Calculated properties

At the LDA level, the (11-20) surface of CaAlAsO in P63mc (7.8 Å film) (remark: doubtful: it includes the strain energy of another functional's geometry) shows an E_surf of 0.95 J/m^2.